We ran DD-r2SCANH on Bi₂TaNbO₈ (No. 3) (1:1 superlattice) and found that its calculated band gap is 3.77 eV.

We ran SCAN+rVV10 on ZrNbC (No. 164) (2:2 superlattice) and found that its DOS within ~0.4 eV of EF is 0.686 states/eV per atom.

When NbWS₄ (No. 166) (1:1 superlattice) is calculated with rev-vdW-DF2, the V/N is 18.7 Å³/atom.

We ran HSE06 hybrid DFT on Cu2C2N2SeS (Pm) (3 + 3 superlattice) and found that its mh* (harmonic average over directions) is 0.634 m_e.

We ran GGA-PBEsol on Fe3Pt4Ni (I4/mmm) and found that its C44 is 129.7 GPa, its νH is 0.302, its longitudinal wave velocity of the polycrystalline aggregate is 4.911 km/s, its polycrystalline transverse sound velocity is 2.615 km/s and its ΘD (elastic) is 367.1 K.

We ran HSE06 hybrid DFT on SrMg₂As₂ (No. 139) and found that its formation energy from the elements is -0.98 eV atom⁻¹.

When Mn₆CoNi (No. 187) (1:1 superlattice) is calculated with MEAM (force field), the V/N is 12.0 Å³/atom.

When SnPbO₂ (No. 6) (1:1 superlattice) is calculated with GLLB-SC (remark: doubtful), the electron effective mass m* is 0.34 m_e.

We ran SevenNet-0 (machine-learned potential) on Sr₂CaMgPb₂ (No. 26) (1:1 superlattice) and found that its ΘD (elastic) is 156.9 K.

We ran r2SCAN meta-GGA on YZrCoNiAl (No. 25) (2:2 superlattice) and found that its mass density is 6.290 g/cc, its ⟨dNN⟩ is 2.565 Å, its lattice constant a is 4.069 Å, its length of lattice vector b is 5.304 Å, its unit-cell parameter c is 15.89 Å and its average distance d_avg from Co to the 10 nearest atoms is 2.718 Å.

When β-MoB₂ (No. 166) is calculated with WC, the calculated band gap is 0.00 eV. In the lab, MoB2 (phase not stated) shows a band gap of 0 eV (a metal, no gap).

When HfTiFe₃As₂ (No. 160) (1:1 superlattice) is calculated with MACE-MPA-0+D3(BJ) (machine-learned potential), the B0 is 228 GPa.